Q: What does r2SCAN give for CsTc(O2)2NCl (P212121)?
A: The b-axis hole mass m_h,b is 33 m_e, the m_h* (∥ c) is 40 m_e and the hole eff. mass (a direction) is 42 m_e.

Q: What does r2SCAN+rVV10 give for Hg2AsCl (#51)?
A: The b-axis hole mass m_h,b is 0.13 m_e, the m_h* (∥ c) is 0.96 m_e and the hole eff. mass (a direction) is 2.5 m_e.

Q: What does r2SCAN give for potassium uranium oxide (K4UO5) (#2)?
A: The hole effective mass at 20° from the normal to the ac plane is 4.7 m_e, the effective hole mass 28° away from the [101] direction is 16 m_e and the effective hole mass 18° away from the [10−1] direction is 42 m_e.

Task: estimate the r2SCAN+rVV10 result for francium rubidium bromide (FrRb2Br3) (#164).
Answer: basal-plane hole effective mass 3.9 m_e and m_h* (∥ c) 4.2 m_e

Task: estimate the r2SCAN result for cesium nickel hydride (Cs3NiH5) (#127).
Answer: basal-plane hole effective mass 15 m_e and m_h* (∥ c) 8.6 m_e

Q: What does r2SCAN+rVV10 give for Sr3US7 (Imm2)?
A: The hole eff. mass (a direction) is 1.3 m_e and the m_h* (∥ c) is 6.1 m_e.

Task: estimate the r2SCAN+rVV10 result for monoclinic GeAs.
Answer: hole eff. mass (a direction) 0.16 m_e, b-axis hole mass m_h,b 0.53 m_e and effective mass of holes along c* 2.6 m_e

Q: What does r2SCAN give for YBSe3 (#14)?
A: The hole effective mass at 2° from the c axis is 0.77 m_e, the b-axis hole mass m_h,b is 1.0 m_e and the valence-band hole effective mass at an angle of 2° to the reciprocal axis a* is 6.9 m_e.